Calculations on Zr2Ni2Si (zirconium nickel silicide) (Immm, no. 71) with rev-vdW-DF2 (remark: doubtful: it includes the strain energy of another functional's geometry) yield a formation energy per atom of -0.7 eV atom⁻¹.

With HSE06, we obtain for HfTi2Zn3 intermetallic (P4/mmm, no. 123) a formation energy per atom of -0.2 eV atom⁻¹.

With GGA-PBEsol, we obtain for W6AlGa2C3 (tungsten aluminum gallium carbide) (Cm, no. 8) a formation energy per atom of 0.0 eV atom⁻¹.

Calculations on MgYAlPb2 intermetallic (P3m1, no. 156) with GGA-PBEsol yield a formation energy per atom of -0.2 eV atom⁻¹.

Calculations on Ba2PtCu (Amm2) with GGA-PBEsol yield a formation energy per atom of -0.4 eV atom⁻¹.

With LDA, we obtain for Sc4TiN4 (scandium titanium nitride) (I4/m, no. 87) (remark: doubtful: it includes the strain energy of another functional's geometry) a formation energy per atom of -2.0 eV atom⁻¹.

Calculations on HfNbWC2 (R3m) with GGA-PBEsol yield a formation energy per atom of -0.6 eV atom⁻¹.

Calculations on BaNiPF (P4/nmm) with r2SCAN+rVV10 yield a formation energy per atom of -2.1 eV atom⁻¹.

With PET-OMat-S (machine-learned potential), we obtain for Ca2DyS3 (calcium dysprosium sulfide) (P-3m1, no. 164) a formation energy per atom of -2.1 eV atom⁻¹.

Calculations on RuCu4 intermetallic (R-3m, no. 166) with r²SCAN yield a formation energy per atom of 0.1 eV atom⁻¹.

With GGA-PBEsol, we obtain for IrPtSn4 intermetallic (P4/mmm, no. 123) a formation energy per atom of -0.4 eV atom⁻¹.

With r²SCAN, we obtain for K2PdH6 (potassium palladium hydride) (Fm-3m, no. 225) a formation energy per atom of -0.3 eV atom⁻¹.